DFT results

DFT (r2SCAN) run on ZnO (space group P6_3mc) doped with 8.8×10²⁰ cm⁻³ of Sb replacing 2.08% of the Zn atoms, periodic array of neutral dopants, at the undoped r2SCAN lattice, site symmetry 3m, no spin-orbit coupling (remark: not checked against measurements; another form is close in energy, and other methods may prefer it) finished: impurity potential seen by electrons 1.05 eV from E_C at a crystal momentum transfer of 0.60 Å⁻¹ (rms matrix element × V_cell) = 100 eV Å³
hybrid DFT (HSE06) run on 4H-SiC (P6₃mc), Co dopant on a Si site, in its lowest form at each charge (remark: the spin is unsure; not checked against measurements) finished: (0/-1) charge transition level above the VBM at -1.5% hydrostatic volume change = 1.339 eV, (0/-1) charge transition level above the VBM at +1.5% hydrostatic volume change = 1.241 eV, defect level E(0/-1) − E_v, (001) biaxial strain of -2% = 1.490 eV, defect level E(0/-1) − E_v, (001) biaxial strain of +2% = 0.956 eV, thermodynamic transition level (0/-1) relative to the valence band maximum, uniaxial stress along [100] giving -1% strain, energetically preferred orientation = 1.263 eV, thermodynamic transition level (0/-1) relative to the valence band maximum, uniaxial stress along [100] giving +1% strain, energetically preferred orientation = 1.195 eV
r2SCAN-D4//ωB97X-D3(BJ) run on gas-phase dissociative electron attachment e⁻ + GeCl3(OMe) → GeCl2(OMe) + Cl⁻ (remark: not checked against measurements) finished: thermodynamic threshold energy at 0 K = 0.21 eV
HSE06 (partly with r2SCAN force constants) + T-matrix and Boltzmann transport run on beta-Ga2O3 (C2/m), H on O's site, threefold (two tetrahedral Ga neighbors) O site, charge +1, no free-carrier scattering, averaged over directions (remark: the same calculation in r2SCAN missed its lab check on dopants that give free carriers; the defect's scattering is probably a little low) finished: defect density threshold for 10% suppression of κ_ph at room temperature = 1.3e+20 cm⁻³
DFT-LDA run on tetragonal (P42/nmc) HfO2 with In on 6.25% of the cation sites and compensating vacancies on 1.56% of the O sites, clamped to the polar phase's (111) plane at -2% biaxial strain, in its own lowest orientation, one quasi-random Hf30In2O63 cell (remark: not checked against measurements; the tetragonal cell is distorted, and is tetragonal only on average) finished: min(a_pc, b_pc, c_pc) = 5.071 Å, pseudocubic lattice parameter b_pc, with a_pc ≤ b_pc ≤ c_pc = 5.072 Å, largest of the three pseudocubic cell lengths = 5.183 Å
DFT (r2SCAN) run on tetragonal (P42/nmc) HfO2 with Mg on 3.12% of the cation sites and compensating vacancies on 1.56% of the O sites, clamped to the polar phase's (001) plane at -1% biaxial strain, in its own lowest orientation, one quasi-random Hf31MgO63 cell (remark: the same calculation in r2SCAN+rVV10 missed its lab check; the tetragonal cell is distorted, and is tetragonal only on average) finished: orientationally averaged static dielectric constant, clamped cell = 27.4, out-of-plane static permittivity at fixed strain, fourfold axis in plane = 32.6, lowest principal clamped static permittivity ε^S = 20.4, middle principal static relative permittivity at fixed strain = 26.9, maximum principal value of the clamped static dielectric tensor (constant strain) = 35.0
r2SCAN on r2SCAN+rVV10 geometries run on bare Mo(110) slab, intact adsorbed tricarbonyl(1,3-cyclohexadiene)ruthenium, coverage 0.89 per nm² finished: electron work function (EWF) with adsorbate = 4.00 eV
HISS run on monoclinic HfO2 (P21/c), As on O's site, on the O site with 3 Hf neighbours at a mean 2.08 Å, net spin 1 μB at charge 0 and 0 μB at charge -1 (remark: one charge is never the lowest (negative U); such values missed their lab check) finished: vertical emission energy for radiative capture of an electron by the defect in charge state 0 = 1.49 eV, E_opt (vertical), electron photoionization to the conduction band from charge -1 = 3.48 eV
ωB97M-V//r2SCAN+rVV10 run on AlF₃ (amorphous), reaction Al* + 3 F* + 3 HCOOH(g) → Al vacancy + Al(HCOO)3(g) + 3 HF(g) at a top Al atom (originally bonded to 5 F), 1.39 nm² cell (remark: r2SCAN+rVV10 missed its lab check on which materials etch; one site of one small amorphous model) finished: overall reaction energy per atom removed = 4.01 eV
transition-state theory on HSE06-D3(BJ)//r2SCAN+rVV10 with a CCSD(T) cluster correction run on otherwise hydrogen-terminated Si(001) 2x1 surface with rebonded SB-type steps, reaction AsH3(g) → AsH2* + H* (dissociative adsorption) at the two atoms of the upper terrace's last dimer (bare Si and bare Si), 4.73 nm² cell (remark: r2SCAN+rVV10 missed its lab check on barriers) finished: log10 of the rate constant in s⁻¹ from the adsorbed state at 800 °C = 10.2, log10 of the rate constant in s⁻¹ from the adsorbed state at 1000 °C = 10.6
transition-state theory on r2SCAN+rVV10 run on TiN(111), with a full layer of O in the places of the next N, and H on one O in three, MoCl5 adsorbed, 0.93 nm² cell, gas at 10 Pa (remark: not checked against measurements; includes a rearrangement of the surface) finished: common logarithm of the fraction of sites occupied by the intact molecule at equilibrium at 250 °C, disregarding reactions = 0.0
DFT (PBEsol) run on Ag solute atom in the Σ9 (114)/[11̄0] symmetric tilt GB of face-centred cubic Cu, one solute atom per 1.08 nm² (remark: only its sign in r2SCAN was checked against measurements) finished: Δ(2γ_int) per solute atom in the Rice-Wang model, solute in the as-cleaved position (negative = embrittling) = -0.13 eV
ωB97M-V//ωB97X-D3(BJ) run on gas-phase reaction CH3C(O)OH + SiH(OSiH3)3 → H2 + Si(OSiH3)3(OC(O)(CH3)), second reactant: a molecular model of a hydride; surface modeled: silica (remark: not checked against measurements) finished: ΔH of reaction at 298 K = -110.3 kJ mol⁻¹, Gibbs free energy of reaction at 100 °C and 1 bar = -87.3 kJ mol⁻¹, Gibbs free energy of reaction at 200 °C and 1 bar = -81.7 kJ mol⁻¹, Gibbs free energy of reaction at 300 °C and 1 bar = -76.4 kJ mol⁻¹, Gibbs free energy of reaction at 400 °C and 1 bar = -71.5 kJ mol⁻¹
HSE06-D3(BJ)//r2SCAN+rVV10 with a ωB97M-V cluster correction run on H-covered Si(001)-2×1, strained by +1.5% in its plane, reaction Sn (second layer) + Si (top layer) → Sn (top layer) + Si (second layer) (direct exchange between the top two layers; the two bonded atoms swap places directly, with no adatom or vacancy to help), 2.44 nm² cell (remark: not checked against measurements) finished: reaction energy, E(products) − E(reactants) = 0.15 eV
scalar-relativistic r2SCAN run on an isolated pair of neutral P and Br atoms, lowest electronic state found, spin-unrestricted finished: excess of α over β electrons at an interatomic distance of 0.2 Å = 0.00, excess of α over β electrons at an interatomic distance of 0.25 Å = 4, excess of α over β electrons at an interatomic distance of 0.3 Å = 4, excess of α over β electrons at an interatomic distance of 0.35 Å = 4, excess of α over β electrons at an interatomic distance of 0.4 Å = 4, excess of α over β electrons at an interatomic distance of 0.45 Å = 4
hybrid DFT (HSE06) run on AlN, As dopant on an Al site finished: d_NN(As–N) at q = +2 = 1.81 Å, As displacement from the ideal lattice site, charge state +2 = 0.01 Å, d_NN(As–N) at q = 0 = 1.91 Å, As displacement from the ideal lattice site, charge state 0 = 0.00 Å, d_NN(As–N) at q = -2 = 1.99 Å, As displacement from the ideal lattice site, charge state -2 = 0.51 Å
PBEsol on r2SCAN geometries run on Ti2N (P42/mnm), Si on Ti's site, rich limits set by the pure elements or spontaneous vacancies, ignoring other compounds (remark: not checked against measurements) finished: solution energy of Si under Ti-rich conditions, relative to bulk Si = 3.01 eV, solution energy of Si under N-rich conditions, relative to bulk Si = 0.80 eV
rev-vdW-DF2 run on free-standing GaSe monolayer with N at the Se site (remark: not checked against measurements) finished: E_f(q = 0), N₂ gas and solid Se references = 2.07 eV
TASK run on L12 ScAl₃ (Pm3̄m) (remark: not checked against measurements) finished: Fermi surface area (both spin channels included) = 22.7 Å⁻², average Fermi velocity = 10.2 ×10⁵ m/s, DOS at E_F = 0.265 states/(eV atom)
LAK ΔSCF on r2SCAN geometries run on amorphous In-Ga-Zn oxide (In:Ga:Zn = 2:3:1), O atom (neighbours Ga at 1.90 Å (which has 3 O), Ga at 1.93 Å (5 O), In at 2.32 Å (3 O), In at 2.33 Å (5 O); 2.24 Å from the defect) at an O vacancy holding one H (charge -1; as H on metal; the missing O was bonded to 2 In and 1 Ga; nearest metals Ga at 1.8 Å, In at 2.2 Å, In at 2.2 Å, Ga at 3.4 Å and In at 3.5 Å) (remark: not checked against measurements; a learned potential made the glass; it may ionize in a larger cell; metals trap two of the electrons, and in HSE06 such forms are almost never as stable as charge +1; includes a lasting rearrangement of the glass; without the cell's charged background, about 0.2 eV higher per unit of positive charge) finished: O 1s XPS binding energy shift vs. the mean over O atoms in the defect-free film = 0.46 eV
transition-state theory on optB88-vdW//r2SCAN+rVV10 (no better than guessing on published processes) run on bare Ru(0001) versus methylated amorphous SiO2 (a model of SiOCH), with 2.8 Si-CH3 and 1.4 OH per nm², initial uptake of tricarbonyl(trimethylenemethane)ruthenium after the inhibitor butanal (100 Pa; a layer with a one-molecule gap in each cell wherever it stays), precursor at 10 Pa (remark: r2SCAN+rVV10 missed its lab check on sticking probabilities; first steps on ideal surfaces, not a film's selectivity; one patch of a glass that a learned potential made; the limits are for a further step that takes 1 s or no time; the slab may have a lower form; this approach missed its lab check on selectivity; uptake on Ru(0001) is rough; uptake on SiOCH may be too low) finished: lower limit of log10 of the uptake-rate ratio Ru(0001)/SiOCH at 250 °C = 3.4, lower limit of log10 of the uptake-rate ratio Ru(0001)/SiOCH at 350 °C = 3.0, orders of magnitude by which uptake on Ru(0001) is faster than on SiOCH at 250 °C, upper limit = 5.1, orders of magnitude by which uptake on Ru(0001) is faster than on SiOCH at 350 °C, upper limit = 6.5
DFT (r2SCAN) run on InGaZnO₄ (amorphous, low density, 5.53 g/cm³), In atom (with a share of the trapped electrons; neighbours O at 2.11, 2.14, 2.32 and 2.47 Å; nearest metal Ga at 2.64 Å; 1.71 Å from the defect) at an O vacancy (charge 0; the missing O was bonded to 1 In and 2 Ga; nearest metals Ga at 1.6 Å, In at 1.7 Å, Ga at 2.5 Å, Zn at 3.0 Å and Ga at 3.5 Å) (remark: such values missed their lab check, which had only other elements; a learned potential made the glass; the sign means little, as η is near 1) finished: ¹¹⁵In NMR quadrupolar coupling parameter C_Q = 223 MHz, quadrupolar asymmetry = 0.89
LAK on r2SCAN geometries run on amorphous In-Zn oxide (In:Zn = 2:1), In atom (bonded to 5 O; 3.27 Å from the defect) at interstitial H (charge +1; as a hydroxyl; nearest metals In at 2.4 Å, In at 2.7 Å, In at 2.8 Å, In at 2.9 Å and In at 3.3 Å) (remark: such values missed their lab check, which had only other elements; a learned potential made the glass) finished: ¹¹⁵In NMR quadrupolar coupling parameter C_Q = -95 MHz
PBEsol ΔSCF on r2SCAN+rVV10 geometries run on F-terminated amorphous Al₂O₃ (7.2 F nm⁻²), surface O atom (bonded to 3 Al; 2.3 Å below the surface's top heavy atom) (remark: its lab check passed, but had no case like this; one small patch, and a learned potential made the glass; the surface is metastable, as it has a lower form) finished: oxygen 1s ionisation energy referred to the vacuum level and calibrated against one measured line = 538.73 eV, ΔBE(O 1s) vs. the substrate peak = 0.99 eV
scalar-relativistic ωB97M-V run on two-atom system of uncharged K and Cr in free space, lowest electronic state found, head-on collision, by centre-of-mass energy (remark: not checked against measurements) finished: distance of closest approach at 1000 eV = 0.4837 Å, distance of closest approach at 3000 eV = 0.3231 Å
transition-state theory on rev-vdW-DF2//r2SCAN+rVV10 run on amorphous Si₂N₂O (1.7 NH₂/nm², 3.4 OH/nm², 3.4 NH/nm²), reaction Hf(NMe2)4 → HfC8H24N4(H)* (in which the surface's O-H bond parts, with what it took from the surface in brackets; Hf(NMe2)4 = tetrakis(dimethylamido)hafnium), 1.18 nm² cell, gas at 10 Pa (remark: this method missed its lab check on sticking probabilities; crowded by its periodic images; from a constrained structure, not a true saddle; its edge-sharing tetrahedra may be unusually reactive; one patch of a glass that a learned potential made; the adsorbed molecule has a nearly broken bond; the product can fall back, so it assumes a further step that takes 1 s; the slab has a lower form; with estimated vibrations) finished: log10 of the site-normalized net reaction rate in s⁻¹ at 150 °C, with competing channels neglected = -7.7, log10 of the site-normalized net reaction rate in s⁻¹ at 250 °C, with competing channels neglected = -10.3, log10 of the site-normalized net reaction rate in s⁻¹ at 350 °C, with competing channels neglected = -12.1, log10 of the site-normalized net reaction rate in s⁻¹ at 450 °C, with competing channels neglected = -13.4
scalar-relativistic MP2 run on two-atom system of uncharged Rh and Tl in free space, lowest electronic state found, relative to the separate atoms (remark: not checked against measurements; lacks spin-orbit coupling, which matters here) finished: interatomic potential energy U(r) at r = 2.2 Å = -1.565 eV, interatomic potential energy U(r) at r = 2.4 Å = -2.269 eV
DFT (r2SCAN) run on rhombohedral BaTiO3 (R3m), Fe on Ba's site finished: net atomic charge of Fe from Bader analysis, defect charge state +2 = 1.80 e, net atomic charge of Fe from Bader analysis, defect charge state +1 = 1.54 e, net atomic charge of Fe from Bader analysis, defect charge state 0 = 1.37 e
B2GP-PLYP-D3(BJ)//ωB97X-D3(BJ) run on gas-phase dissociative electron attachment e⁻ + tBuSH → (CH3)2CSH⁻ + CH3, parent molecule: tert-butanethiol (remark: not checked against measurements) finished: thermodynamic threshold energy at 0 K = 2.87 eV
PBEsol + Landauer transport run on Al impurity in the coherent twin boundary (Σ3 [11̄0](111) symmetric tilt) of FCC Rh, substituting for Rh, 3.2 solute atoms per nm² (remark: the same calculation in r2SCAN missed its lab check on pure metals' clean boundaries; may not be converged) finished: increase in resistance-area product over the clean boundary = 0.228 fΩ m², resistance–area product (RA) = 0.306 fΩ m², mean electron reflection probability = 40.3 %, ballistic Landauer conductance per unit area = 1.315 ×10¹⁵ S/m²
r2SCAN-D4//ωB97X-D3(BJ) run on gas-phase ion-pair formation e⁻ + InF3(NCMe) → InF2(NCMe)⁺ + F⁻ + e⁻, NCMe: acetonitrile (remark: not checked against measurements) finished: thermodynamic threshold energy at 0 K = 8.61 eV
rev-vdW-DF2 with HSE06 band edges run on gamma-InSe (R3m), interstitial Cl, with the pure elements as reservoirs (remark: a lower state may be missing; not converged with the cell's size; not checked against measurements) finished: formation energy ΔE_f with the Fermi level at the center of the bandgap = -1.02 eV, q minimizing the formation energy E_f(q) at E_F = E_g/2 above the VBM = 1 e